Crystal  Symmetry  System  Method  Remark  Result
elementary step RuCl2(CO)3* → RuCl2(CO)2* + CO* over the Al termination of RuAl(100) covered by an additional 14.9 Al atoms per nm²  -  1.07 nm² surface supercell  harmonic transition-state theory on rev-vdW-DF2  this method missed its lab check on clean surfaces' barriers; the layer is metastable; only an estimate, as no saddle converged; may be too fast, as any rise to the separated fragments isn't counted; further bonds break past the saddle  log10 of the reaction probability per collision from the gas (300 °C) 0.0
(101) surface of α-cristobalite SiO2 with a single-silanol density of 4.9 nm⁻²  -  Cl atom (in ClH2NOV; bonded to V) of the adsorbed product of the step O-VOCl2* + NH3 → O-VOCl(NH2)* + HCl (earlier: VOCl3 binds at O-H and loses Cl as HCl), areal coverage of 0.61 per square nanometer  PBEsol ΔSCF on r2SCAN+rVV10 geometries  its lab check passed, but had no case like this; the product may have lower forms  core-level Cl 2p3/2 binding energy (from the vacuum level of the adsorbate-free surface, calibrated to one measured line) 204.93 eV
amorphous HfO2 on amorphous InGaZn4O7  -  Hf atom (bonded to 5 O at 1.98 to 2.05 Å; 2.9 Å from the defect's centre; 1.2 Å into the amorphous HfO2 from the interface) at an O vacancy with added 2 H (charge +4; 1.0 Å into the amorphous InGaZn4O7 from the interface) in a stack  HSE06 ΔSCF  atoms' shifts narrowly missed their lab check; one small model of the interface; includes a wider rearrangement of the stack; the passivant doesn't stay bonded at the defect; the frozen core made Hf's shifts 21% too large in test molecules  core-level Hf 4f binding-energy shift (relative to the same atom without the defect) 0.19 eV
clean Al(111)  -  surface Al atom (bonded to 7 Al, and to N of the adsorbate; 0.3 Å above the adsorbate-free surface's top heavy atom) beside intact adsorbed N2H4, areal coverage of 0.91 per square nanometer  r2SCAN on r2SCAN+rVV10 geometries  -  Bader charge of Al (ground state) 0.60 e; Bader charge of Al (with the core hole, counting its charge) -0.69 e
amorphous Ga-Zn oxide (Ga:Zn = 2:1)  -  Ga atom (bonded to 4 O; to 5 O without the defect; 3.34 Å from the defect) at interstitial H (charge +1; as a hydroxyl; nearest metals Ga at 2.4 Å, Zn at 2.4 Å, Ga at 2.6 Å, Ga at 3.1 Å and Ga at 3.3 Å)  DFT (r2SCAN)  such values missed their lab check; a learned potential made the glass; the sign means little, as η is near 1  quadrupole coupling C_Q of ⁷¹Ga -6.4 MHz; field-gradient asymmetry η 0.91
excess Ti atom dissolved in methylated organosilicate (SiCOH), one –CH3 per Si  -  q = 0, ensemble mean over amorphous models, lowest-energy site in each  DD-PBE0 on r2SCAN geometries  not checked against measurements; the glass is a bond-switching model; this method may prefer other sites  solution energy (against a free Ti atom) -1.67 eV
ZrSi2  Cmcm  chemical (antisite) disorder, degree of long-range order η = 0.76, 1 for perfect order, 0 for a random alloy  DFT (PBEsol)  the lattice partly rebuilt itself on relaxing  typical distance from Zr to the nearest Zr 3.25 Å; typical distance from Zr to the nearest Si 2.68 Å; typical distance from Si to the nearest Si 2.43 Å
amorphous mixed oxide of indium, gallium and zinc in the atomic proportions 1:3:2  -  Ga atom (bonded to 4 O; 3.55 Å from the defect) (the lower in coupling of 2 such) at interstitial H (charge +1; as a hydroxyl; nearest metals Zn at 2.4 Å, In at 2.5 Å, Zn at 2.6 Å, Ga at 2.8 Å and Zn at 3.5 Å)  DFT (r2SCAN)  such values missed their lab check; a learned potential made the glass; the sign means little, as η is near 1  quadrupole coupling C_Q of ⁷¹Ga 5.6 MHz; field-gradient asymmetry η 0.97
ScAl7N8  Cm  aluminum-site potassium (KAl), ordered alloy, Wyckoff position 2a, coordinated by 4 N at an average distance of 1.91 Å  DD-RSH-CAM  a lower state may be missing  zero phonon line (electron capture at charge -1) 3.24 eV; relaxation energy (electron capture at charge -1) 0.90 eV; mean phonon energy (electron capture at charge -1) 74 meV; lower bound on the Huang Rhys factor (electron capture at charge -1) 12.2; classical barrier to nonradiative capture (electron capture at charge -1) 1.52 eV; emission peak if radiative (electron capture at charge -1) 2.34 eV
Pd adatom at a close-packed Ta(110) step  -  -  transition-state theory on PBEsol  the same calculation in r2SCAN+rVV10 missed its lab check on barriers; the prefactor is assumed, and may be tenfold off  rate per path of descending the step by exchange (25 °C) 1.1e-06 s⁻¹; rate per path of descending the step by exchange (100 °C) 0.0047 s⁻¹; rate per path of descending the step by exchange (250 °C) 68 s⁻¹; rate per path of descending the step by exchange (400 °C) 14000 s⁻¹
substitutional B at the Ni site 1.4 Å below the Al-terminated NiAl(100) surface  -  relaxed B position: off-site  r2SCAN+rVV10 on rescaled rev-vdW-DF2 geometries  the same calculation in rev-vdW-DF2 missed its lab check on pure metals  segregation energy (from the like site 4.3 Å deep, negative if this site is favored) -1.83 eV
amorphous SiBCN with 8% H (modelled as Si28B24N54C8H10)  -  reaction Si-C + CH3OH → Si-OCH3 + H-C of one molecule with one Si-C bond, at one 1.9 Å bond picked as typical, with the attacked Si bonded to 3 N and 1 C, and the leaving C to 2 B and 2 Si at angles of 99°, 107° and 119° to the bond  r2SCAN+rVV10  barely checked against measurements; the glass is a bond-switching model; other bonds change too; this glass's gap and easiest reactions may be those of defects; probably about 0.2 eV too low, to judge by coupled cluster on molecules; the highest of 2 saddles; includes the molecule's move from another atom, where it may react more easily  activation barrier (from the molecule's lowest state beside the bond) 7.19 eV
reaction 6 [AlH(CH3)2]2(g) + 1/2 [ScBr3]2(g) → Al3Sc(s) + 6 Al(CH3)3(g) + 3 Al(CH3)2Br(g) + 6 H2(g)  -  -  CCSD(T) with measured sublimation enthalpies and rev-vdW-DF2's formation energy of the solid  -  reaction enthalpy at 298 K 3.66 eV
water attack on cluster-modeled WO3 (WO2(OH)-OWO2OH) with W-O bond rupture in aqueous solution  -  +4 explicit H2O, pure H2O, hydrolysis  ωB97M-V/C-PCM//B3LYP-D4  this method missed its lab check; includes the metal's uptake of water; the metal may hold too few waters; forms with a further bridge, which can be much lower, were left out  Gibbs energy of the reactant complex relative to the separated reactants (25 °C) -88.2 kJ/mol; Gibbs energy of the transition state relative to the separated reactants (W-O breaks, 25 °C) -42.5 kJ/mol; Gibbs energy of the product complex relative to the separated reactants (25 °C) -63.9 kJ/mol
Ir diffusion along the (11-21)[1-100] symmetric tilt grain boundary in hcp Ru  -  -  DFT (r2SCAN)  this method missed its lab check  migration barrier of the pair of substitutional Ir and a vacancy on Ru sites (along [1-100]) 1.46 eV; migration barrier of the pair of substitutional Ir and a vacancy on Ru sites (along [11-2-6]) 1.49 eV
clean rutile TiO2(110) surface  -  ligand transfer O* + PCl3 → O-PCl2* + Cl*, which hands Cl to a top Ti atom (originally bonded to 5 O), surface unit cell of 1.15 nm²  RPBE//r2SCAN+rVV10  not checked against measurements; its electronic state is in doubt; sensitive to the slab's thickness; the surface has already gained unpaired spins  adsorption energy before reaction (negative if bound) 1.27 eV
Si-Si bond-breaking attack of NH2O⁻(aq) on the SiH(SiH3)(OH)-SiH3 cluster model of silicon  -  with 3 extra explicit water molecules and 1 M etchant, via an associative route  DLPNO-CCSD(T)/CBS//B3LYP-D4 plus ωB97M-V/SMD solvation  this method missed its lab check  Gibbs energy barrier at 25 °C (largest rise from the reactants or any minimum reached first) 38.7 kJ/mol; log10 of the Eyring rate per bond in s⁻¹ (25 °C, 1 mol/L of etchant) 6.0
the gas-phase dissociative electron attachment e⁻ + CoCp(CO)(OH2) → Co(CO)(OH2)⁻ + Cp  -  -  ωB97M-V//ωB97X-D3(BJ)  not checked against measurements; a ground state's spin is unsure; spin-contaminated  thermochemical threshold energy at 0 K 2.86 eV
amorphous InGaZnO4 (cooled at 3 K/ps)  -  O atom (bonded to 1 In and 2 Ga; 3.24 Å from the defect) at an O vacancy holding one H (charge -1; as H on metal; the missing O was bonded to 2 In and 1 Zn; nearest metals In at 1.8 Å, In at 1.9 Å, Zn at 2.2 Å, Ga at 3.3 Å and Zn at 3.5 Å)  DFT (r2SCAN)  not checked against measurements; a learned potential made the glass; it may ionize in a larger cell; metals trap two of the electrons, and in HSE06 such forms are almost never as stable as charge +1; without the cell's charged background, about 0.2 eV higher per unit of positive charge; with the core hole its sign may differ  initial-state O 1s binding-energy shift (relative to its element's mean in the defect-free film) -0.25 eV; initial-state O 1s binding-energy shift (relative to the same atom without the defect) 0.02 eV
zinc-blende GaP  -  vacancy–sulfur defect pair (VGa–SP), charge -2, atom: S with 3 Ga at 2.35 Å, part of the defect  r2SCAN ΔSCF  such values missed their lab check, which had only other elements; one k-point can split like atoms by about 0.3 eV  core-level S 2p binding-energy shift (relative to S on P's site at charge +1) -1.44 eV; initial-state part of the S 2p shift (relative to S on P's site at charge +1) -1.57 eV; final-state (screening) part of the S 2p shift (relative to S on P's site at charge +1) 0.13 eV
4H-SiC  P63mc  Sc on Si's site next to Si on C's site, 4H polytype, charge +3, on the Si site with 4 C at 1.88 to 1.89 Å and the C site with 4 Si at 1.89 Å, atom: Sc with 6 Si at 2.30 to 2.82 Å and 4 C at 2.36 to 2.69 Å, part of the defect  r2SCAN ΔSCF  such values missed their lab check, which had only other elements; less sure, as charge may have moved towards the hole  core-level Sc 2p binding-energy shift (relative to Sc on Si's site at charge -1) 1.85 eV; final-state (screening) part of the Sc 2p shift (relative to Sc on Si's site at charge -1) -0.50 eV
O interstitial near the interface of SiO2 and Si0.5Ge0.5(001) strained to Si  -  7.0 Å into the Si0.5Ge0.5 from interface 2, bonded to 2 Si at charge 0  hybrid DFT (HSE06)  one site in one model; shallow levels aren't counted  stable charge across the gap of Si0.5Ge0.5 0.00 e
gaseous Zr(OMe)4(NCMe)⁻  -  doublet, rearranged, anion of: (acetonitrile)tetramethoxozirconium  ωB97X-D3(BJ)  -  Hirshfeld charge on the Zr atom 0.72 e; Hirshfeld spin population on the Zr atom 0.13
HfZrO4  Pc  C on O's site next to interstitial H, on the O site with 2 Hf + 1 Zr neighbours at a mean 2.11 Å, net spin 1 μB at charge +2 and 0 μB at charge +1, in a metastable form at charge +1  HISS  it has rearranged away from the named sites; one charge is never the lowest (negative U); this method missed its lab check  transition level above valence band (+2/+1) 2.96 eV; transition level below conduction band (+2/+1) 3.53 eV
(100) surface of Si0.5Ge0.5 with each dimer capped by OH at silicon and H at germanium, the groups alternating sides along the row  -  N atom (in C8H26N4Sn; bonded to H, 2 C and Sn; donating an H bond to O; N-C 1.46 Å, N-Sn 2.30 Å) of reacted Sn(NMe2)4 (turned into C8H26N4Sn (with H2 from the slab, on Ge)), areal coverage of 0.82 per square nanometer  HSE06 ΔSCF on r2SCAN+rVV10 geometries  its lab check passed, but had no case like this; one random arrangement of the alloy; other products may be lower  core-level N 1s binding energy (from the vacuum level of the adsorbate-free surface, calibrated to one measured line) 403.89 eV
shorted MIM capacitor with a wurtzite Al0.67Sc0.33N(0001) dielectric and Ir(111) electrodes  -  8 cation planes thick, ordered alloy with zigzag chains of the rarer cation, fcc Ir strained to fit the film, abrupt single-domain model, polarized from bottom to top, with one N vacancy in the outermost layer at the bottom interface, one per 55 Å², neutral cell, planes counted from the interface that the polarization points away from  r2SCAN+rVV10  not checked against measurements  out-of-plane polar cation-anion offset in cation plane 1 0.38 Å; out-of-plane polar cation-anion offset in cation plane 2 0.51 Å; out-of-plane polar cation-anion offset in cation plane 3 0.51 Å; out-of-plane polar cation-anion offset in cation plane 4 0.51 Å; out-of-plane polar cation-anion offset in cation plane 5 0.51 Å; out-of-plane polar cation-anion offset in cation plane 6 0.51 Å
Ir  Fm-3m  Cd migration by the vacancy mechanism, on Ir's site, paired with a vacancy of Ir  DFT (r2SCAN)  -  Bader charge of Cd (in the lowest state) 0.60 e; magnetic moment of Cd (in the lowest state) 0 μB; relaxation volume (in the lowest state) -1.0 Å³; shortest Cd-Ir distance (in the lowest state) 2.71 Å
diamond cubic Si  Fd-3m  Au on Si's site next to Sn on Si's site, charge 0, spin 1/2, about Cs symmetry, nucleus: Au with 3 Si at 2.36 to 2.40 Å and 1 Sn at 2.67 Å, part of the defect, 2.4 Å from the atom with the most spin  PBEsol on HSE06 geometries  transition-metal guests' couplings missed their lab check; the orbital term is left out, and may be large  isotropic ¹⁹⁷Au hyperfine coupling a -11.3 MHz; axial ¹⁹⁷Au hyperfine coupling b (A∥ = a + 2b) 15.3 MHz
intermediate of the gas-phase ligand exchange MgCp2 + AlH3 → MgHCp + AlH2Cp  -  S = 0, new bonds formed and old bonds not yet broken  ωB97X-D3(BJ)  -  Al-C distance (bond that the reaction forms) 2.13 Å; Al-C Mayer bond order (bond that the reaction forms) 0.68
glassy Ga2O3  -  O atom (bonded to 3 Ga; 2.66 Å from the defect) at an O vacancy holding two H (charge +2; as one H on metal and a hydroxyl; the missing O was bonded to 3 Ga; nearest metals Ga at 1.8 Å, Ga at 1.9 Å, Ga at 2.3 Å, Ga at 3.0 Å and Ga at 3.7 Å)  LAK on r2SCAN geometries  such values missed their lab check; a learned potential made the glass  quadrupole coupling C_Q of ¹⁷O 5.32 MHz
untwisted (0°) bilayer GaS under in-plane interlayer translation from AbbA BccB to AbbA CaaC  -  +4% in-plane biaxial strain, sites labeled bottom to top, uppercase for anions and lowercase for cations  HSE06-D3(BJ) on r2SCAN+rVV10 geometries  not checked against measurements  change in the electrostatic potential step (vacuum above minus below) -16.8 mV; switchable 2D polarization (half the magnitude of the change in the vertical dipole per area) 0.074 pC/m
Ge(111) with one H atom bonded to every first-layer Ge atom  -  reaction Ge-H* + SiH3(NiPr2) → Ge-SiH3* + HNiPr2 (ligand exchange on a hydrogen-ended surface), surface cell area 1.25 nm²  RPBE//r2SCAN+rVV10  not checked against measurements  adsorption energy before reaction (negative if bound) 0.38 eV; reaction energy (from the separated reactants to the separated products) -0.21 eV; reaction energy (from the separated reactants to the adsorbed products, before desorption) 0.26 eV; desorption energy of the gaseous product -0.47 eV